{"compound": "strontium arsenide Sr2As", "space_group": "I4/mmm", "system": "(100) surface, 7.1 Å film", "method": "r2SCAN+D4", "surface energy σ [J m-2]": 0.56}
{"compound": "iron cobalt gallium silicide FeCoGaSi", "space_group": "F-43m", "system": "(110) surface, 7.9 Å film", "method": "HSE06 hybrid DFT", "remark": "doubtful: the cells may be in different spin or electronic states, so their differences needn't come from the stated change", "density of states within about 0.2 eV of the Fermi energy [states/eV per atom]": 0.318}
{"compound": "Y-Zn-In compound Y2ZnIn", "space_group": "P4/mmm", "system": "(110) surface, 10.1 Å film", "method": "DFT-LDA", "density of states within about 0.2 eV of the Fermi energy [states/eV per atom]": 1.009}
{"compound": "Nb-W-Al compound NbWAl10", "space_group": "P312", "system": "Hg-for-Al substitution (site 2 of 5), 1 in 40", "method": "BLYP", "remark": "doubtful: it includes the strain energy of another functional's geometry", "substitution energy E_sub [eV]": 0.81}
{"compound": "W-Rh-Pt compound WRhPt", "space_group": "Imm2", "method": "HSE06 hybrid DFT", "remark": "doubtful: it includes the strain energy of another functional's geometry", "E_form [eV per atom]": -0.37}
{"compound": "hexagonal Gd2O3", "space_group": "P-3m1", "system": "Sc-for-Gd substitution, 1 in 12", "method": "EV93", "net spin magnetic moment per cell [μB]": 77, "largest local magnetic moment (spin contribution) [μB]": 6.752}
{"compound": "KBiSTe", "space_group": "R3m", "system": "(11-20) surface, 8.6 Å film", "method": "HSE06 hybrid DFT", "⟨dNN⟩ [Å]": 2.786, "height difference between the highest and lowest nuclei in the film [Å]": 7.152, "shortest nearest-neighbor distance [Å]": 2.529}
{"compound": "Sc-Pd-In compound Sc6Pd5In", "space_group": "C2/m", "system": "neutral Sc vacancy (next to 1 In, 7 Pd and 6 Sc), 24-atom cell", "method": "HSE06 hybrid DFT", "density of states within about 0.4 eV of the Fermi energy [states/eV per atom]": 0.549}